When orthorhombic NbMo (space group Cmmm) (-1.5% biaxial strain in the (100) plane) is calculated with LDA, the cell volume per atom is 16 Å³/atom.
We ran r2SCAN+D3(BJ) on trigonal NbWSSe3 (space group P3m1) (+2% biaxial strain in the (0001) plane, other dimensions held) and found that its average distance from each atom to its closest neighbor is 2.536 Å, its minimum first-shell distance around Nb is 2.473 Å and its distance from Nb to its farthest first-shell neighbor is 2.605 Å.
When anticotunnite Na2S is calculated with PBEsol, the calculated band gap is 2.2 eV.
When trigonal In2GaPSb2 (space group P3m1) is calculated with r2SCAN+D4, the cell volume per atom is 30 Å³/atom.
We ran HSE06@PBE on Li3AlH6 (space group R-3) (+3% uniaxial strain along [0001]) and found that its calculated band gap is 4.5 eV.
When trigonal ordered SnS1.5Se0.5 (space group P3m1) is calculated with LDA (VWN), the calculated lowest direct bandgap is 1.026 eV.
When rhombohedral ScNbC2 (space group R-3m) is calculated with r2SCAN (remark: doubtful: it includes the strain energy of another functional's geometry), the formation energy is -0.8 eV atom⁻¹.
We ran PBE on rhombohedral ordered In0.5Al0.5Sb (space group R-3m) and found that its unit cell dimension a is 4.162 Å, its c-axis lattice parameter is 21.23 Å, its crystallographic density Dx is 6.028 g cm⁻³ and its average distance from each atom to its closest neighbor is 2.928 Å.
When ScNbO4 (space group P-4m2) is calculated with SevenNet-0+D3(BJ) (machine-learned potential), the cell volume per atom is 10 Å³/atom.
We ran PBE on rhombohedral ordered Sn0.2Si0.8C (space group R3m) and found that its cell volume per atom is 12 Å³/atom.
In the lab, SiO2 (amorphous) shows an electron mass of 0.5 m_e (film, tunnelling effective mass, thermally grown thin oxide, Fowler-Nordheim tunnelling). We ran PBE on α-cristobalite SiO2 (space group P41212) (+2.4% uniaxial strain along [100]) and found that its conduction-band effective mass is 0.83 m0.
We ran PET-OMAD-S (machine-learned potential) on cubic AuIn5Se8 (space group F-43m) and found that its cell volume per atom is 26 Å³/atom.
When rhombohedral ordered PbSe0.5Te0.5 (space group R-3m) is calculated with PBEsol, the cell volume per atom is 31 Å³/atom.
When orthorhombic Hf2TiO6 (space group Immm) is calculated with MACE-MPA-0 (machine-learned potential), the cell volume per atom is 10 Å³/atom.
When tetragonal Fe3PtPd (space group P4mm) is calculated with PBEsol, the calculated band gap is 0.0 eV.
We ran PBE+U on CaTlVO4 (space group P212121) and found that its highest spin magnetic moment among all atomic sites is 0.000 Bohr magnetons.